Calculated properties

crystal, system, method, remark, result
splitting of surface-bound Ta(NH2)Br5 into surface-bound TaBr5 and NH2 on the nitrogen-terminated (10-11) face of the epsilon phase of TaN, -, harmonic transition-state theory on optB88-vdW//rev-vdW-DF2, "the same calculation in rev-vdW-DF2 missed its lab check on barriers; the path may rise further; only an estimate, as no saddle converged; a reactant or product has no intact minimum; further bonds break past the saddle", log10 of the forward rate constant in s⁻¹ (200 °C) 7.7; log10 of the forward rate constant in s⁻¹ (300 °C) 8.5; log10 of the forward rate constant in s⁻¹ (400 °C) 9.0
reaction SiH4* + F* → SiH3* + HF* on Si-terminated ZrSi2(021) (axes c < a < b), -, harmonic transition-state theory on rev-vdW-DF2, "this method missed its lab check on barriers; only an estimate, as no saddle converged", "log10 of the forward rate constant in s⁻¹ (200 °C, per site at unit coverages) 2.8; log10 of the forward rate constant in s⁻¹ (300 °C, per site at unit coverages) 4.5; log10 of the forward rate constant in s⁻¹ (400 °C, per site at unit coverages) 5.6; log10 of the backward rate constant in s⁻¹ (300 °C, per site at unit coverages) 7.2"
the reaction Mo(CH2CHCH2)Cp(CO)2* + O* → Mo(CH2CHCH2)Cp(CO)* + CO2* on Mo(321) precovered with 10.8 O per nm², 1.67 nm² cell, harmonic transition-state theory on r²SCAN+rVV10//rev-vdW-DF2, "the same calculation in rev-vdW-DF2 missed its lab check on clean surfaces' barriers; an adsorbed state may be short-lived; it may split as it lands; the barrier may be far too high, as the path may not begin at the reactant's lowest pose; the layer rearranges into a higher form than its reference, and a lower one may exist; only an estimate, as no saddle converged; may be too fast, as any rise to the separated fragments isn't counted", "log10 of the forward rate constant in s⁻¹ (200 °C, per site at unit coverages) -14.5; log10 of the forward rate constant in s⁻¹ (300 °C, per site at unit coverages) -9.9; log10 of the forward rate constant in s⁻¹ (400 °C, per site at unit coverages) -6.7"
the reaction Ti(CH3)2Cp2* → Ti(CH3)Cp2* + CH3* on Si-terminated C54-TiSi2(111) precovered with 7.7 CH3 per nm², 1.82 nm² cell, harmonic transition-state theory on optB88-vdW//rev-vdW-DF2, "the same calculation in rev-vdW-DF2 missed its lab check on clean surfaces' barriers; the surface itself rearranges; may be too fast, as any rise to the separated fragments isn't counted", "log10 of the forward rate constant in s⁻¹ (200 °C) -0.7; log10 of the forward rate constant in s⁻¹ (300 °C) 1.5; log10 of the forward rate constant in s⁻¹ (400 °C) 3.1; log10 of the reaction probability per collision from the gas (300 °C, if the layer doesn't block it) -9.2"
reaction Ir(Me-amd)(CO)2* + O* → Ir(CO)2* + CH3NC(CH3)(O)NCH3* on Ir(111) precovered with 7.4 O per nm², "1.61 nm² cell, Me-amd: N,N'-dimethylacetamidinate", harmonic transition-state theory on rev-vdW-DF2, "this method missed its lab check on clean surfaces' barriers; the barrier may be too high, as the path starts above the reactants' lowest state; a lower path may have been missed; only an estimate, as no saddle converged; may be too fast, as any rise to the separated fragments isn't counted", "log10 of the forward rate constant in s⁻¹ (200 °C, per site at unit coverages) -7.8; log10 of the forward rate constant in s⁻¹ (300 °C, per site at unit coverages) -3.7; log10 of the forward rate constant in s⁻¹ (400 °C, per site at unit coverages) -0.7"
Cl loss from adsorbed NiCl2 to give NiCl* and Cl* on the Ni/Si termination of NiSi(111) after preadsorption of 5.2 I atoms nm⁻², 1.16 nm² surface supercell, harmonic transition-state theory on optB88-vdW//rev-vdW-DF2, "the same calculation in rev-vdW-DF2 missed its lab check on clean surfaces' barriers; the layer rearranges into a higher form than its reference, and a lower one may exist; it may split as it lands; the barrier may be too high, as the path starts above the reactants' lowest state; the saddle has no imaginary mode on a rigid slab; the saddle is mainly another motion than the bond's breaking", log10 of the forward rate constant in s⁻¹ (200 °C) 8.2; log10 of the forward rate constant in s⁻¹ (300 °C) 9.0; log10 of the forward rate constant in s⁻¹ (400 °C) 9.6
reaction chd* → cyclo[CH2CHCHCHCHCH]* + H* on Rh(111) precovered with 11.9 H per nm², "1.01 nm² cell, chd: 1,3-cyclohexadiene", harmonic transition-state theory on r²SCAN+rVV10//rev-vdW-DF2, "the same calculation in rev-vdW-DF2 missed its lab check on clean surfaces' barriers; the slab's lower magnetic state isn't used; may be too fast, as any rise to the separated fragments isn't counted", log10 of the forward rate constant in s⁻¹ (200 °C) 8.9; log10 of the forward rate constant in s⁻¹ (300 °C) 9.5; log10 of the forward rate constant in s⁻¹ (400 °C) 10.0
the reaction CH2CHCH2* → CH2CCH2* + H* on Si-terminated NiSi2(111) precovered with 15.6 Ni per nm², 1.15 nm² cell, harmonic transition-state theory on r²SCAN+rVV10//rev-vdW-DF2, the same calculation in rev-vdW-DF2 missed its lab check on clean surfaces' barriers, "log10 of the forward rate constant in s⁻¹ (200 °C) 3.8; log10 of the forward rate constant in s⁻¹ (300 °C) 5.4; log10 of the forward rate constant in s⁻¹ (400 °C) 6.5; log10 of the backward rate constant in s⁻¹ (300 °C, per site at unit coverages) 11.9"
I loss from SiClI2* to give SiClI* and I* on the Si-terminated (210) facet of HfSi (axis convention b < c < a), -, harmonic transition-state theory on rev-vdW-DF2, this method missed its lab check on barriers, "log10 of the forward rate constant in s⁻¹ (200 °C) 11.9; log10 of the forward rate constant in s⁻¹ (300 °C) 12.0; log10 of the forward rate constant in s⁻¹ (400 °C) 12.1; log10 of the backward rate constant in s⁻¹ (300 °C, per site at unit coverages) 9.4"
ligand release Al(N(CH3)2)(CH3)* → Al(CH3)* + N(CH3)2* on the Al-terminated D023 ZrAl3(110) slab, -, harmonic transition-state theory on RPBE//rev-vdW-DF2, -, "log10 of the forward rate constant in s⁻¹ (200 °C) 7.1; log10 of the forward rate constant in s⁻¹ (300 °C) 8.1; log10 of the forward rate constant in s⁻¹ (400 °C) 8.9; log10 of the backward rate constant in s⁻¹ (300 °C, per site at unit coverages) 6.3"
elementary step Al(CH3)3* → Al(CH3)2* + CH3* over the Al termination of Al3Ti(110) covered by an additional 17.1 Al atoms per nm², 1.4 nm² surface supercell, harmonic transition-state theory on RPBE//rev-vdW-DF2, "the surface itself rearranges; the reactant is unbound in this method, so this means little", log10 of the forward rate constant in s⁻¹ (200 °C) 11.7; log10 of the forward rate constant in s⁻¹ (300 °C) 12.0; log10 of the forward rate constant in s⁻¹ (400 °C) 12.1
"surface reaction SiCl2_ads → SiCl_ads + Cl_ads on CoSi2(110), Co/Si termination", -, harmonic transition-state theory on r²SCAN+rVV10//rev-vdW-DF2, the same calculation in rev-vdW-DF2 missed its lab check on barriers, "log10 of the forward rate constant in s⁻¹ (200 °C) 9.6; log10 of the forward rate constant in s⁻¹ (300 °C) 10.1; log10 of the forward rate constant in s⁻¹ (400 °C) 10.5; log10 of the backward rate constant in s⁻¹ (300 °C, per site at unit coverages) 4.1; log10 of the reaction probability per collision from the gas (300 °C) 0.0"
reaction Al(N(CH3)2)3I* → Al(N(CH3)2)2I* + N(CH3)2* on Al/Cu-terminated η2-CuAl(001) (axes b < c < a), -, harmonic transition-state theory on RPBE//rev-vdW-DF2, DFT didn't follow the whole path, "log10 of the forward rate constant in s⁻¹ (200 °C) 6.7; log10 of the forward rate constant in s⁻¹ (300 °C) 7.8; log10 of the forward rate constant in s⁻¹ (400 °C) 8.7; log10 of the backward rate constant in s⁻¹ (300 °C, per site at unit coverages) 1.9"
AlClI* dissociating to AlI* + Cl* on Al/Cu-terminated θ-CuAl2(101), -, harmonic transition-state theory on rev-vdW-DF2, this method missed its lab check on barriers; the surface itself rearranges, "log10 of the forward rate constant in s⁻¹ (200 °C) 8.6; log10 of the forward rate constant in s⁻¹ (300 °C) 9.2; log10 of the forward rate constant in s⁻¹ (400 °C) 9.7; log10 of the backward rate constant in s⁻¹ (300 °C, per site at unit coverages) 9.2"
CHCHCHCHCH_ads → CHCHCHCHC_ads + H_ads on silicon-terminated Mo5Si3(110), -, harmonic transition-state theory on r²SCAN+rVV10//rev-vdW-DF2, the same calculation in rev-vdW-DF2 missed its lab check on barriers, "log10 of the forward rate constant in s⁻¹ (200 °C) 4.0; log10 of the forward rate constant in s⁻¹ (300 °C) 5.6; log10 of the forward rate constant in s⁻¹ (400 °C) 6.8; log10 of the backward rate constant in s⁻¹ (300 °C, per site at unit coverages) 4.5"
reaction Al(N(CH3)2)3* → Al(N(CH3)2)2* + N(CH3)2* on Al/Ni-terminated NiAl(110) precovered with 2.4 Me-amd per nm², "1.64 nm² cell, Me-amd: N,N'-dimethylacetamidinate", harmonic transition-state theory on rev-vdW-DF2, "this method missed its lab check on clean surfaces' barriers; the saddle has no imaginary mode on a rigid slab; may be too fast, as any rise to the separated fragments isn't counted", log10 of the forward rate constant in s⁻¹ (200 °C) 3.1; log10 of the forward rate constant in s⁻¹ (300 °C) 4.8; log10 of the forward rate constant in s⁻¹ (400 °C) 6.0